W(NtBu)2(NMe2)2 adsorbed on bare Pt(111), associative (non-dissociative) adsorption at 0.60 nm⁻² by r2SCAN+rVV10 => shortest bond from adsorbate W to surface Pt 2.60 Å, shortest bond from adsorbate N to surface Pt 2.09 Å, largest change in W-N bond length on adsorption 0.249 Å, largest change in C-N bond length on adsorption 0.053 Å, largest change in C-H bond length on adsorption -0.013 Å